Computed values

formula; symmetry; case; method; remark; result
cubic AuAl2; No. 225; Mg dissolved, chemical-potential range limited by precipitation of the pure elements or by vacancies forming spontaneously, without other compounds as competing phases; DFT (r2SCAN); this method missed its lab check; "equilibrium activation energy Q for diffusion via Al vacancies in the Au-rich limit, measured from its lowest-energy site 2.24 eV; equilibrium activation energy for diffusion by the Al vacancy mechanism, relative to its most stable site (Al-rich limit) 2.96 eV"
cubic RhAl; No. 221; Mg dissolved, chemical-potential range limited by precipitation of the pure elements or by vacancies forming spontaneously, without other compounds as competing phases; DFT (r2SCAN); this method missed its lab check; "equilibrium activation energy Q for diffusion via Al vacancies in the Rh-rich limit, measured from its lowest-energy site 2.29 eV; equilibrium activation energy for diffusion by the Al vacancy mechanism, relative to its most stable site (Al-rich limit) 4.07 eV"
trigonal Ni2Al3; No. 164; Os dissolved, chemical-potential range limited by precipitation of the pure elements or by vacancies forming spontaneously, without other compounds as competing phases; DFT (r2SCAN); "this method missed its lab check; this route is in doubt"; "equilibrium activation energy Q for diffusion via Al vacancies in the Ni-rich limit, measured from its lowest-energy site 3.75 eV; equilibrium activation energy for diffusion by the Al vacancy mechanism, relative to its most stable site (Al-rich limit) 7.48 eV"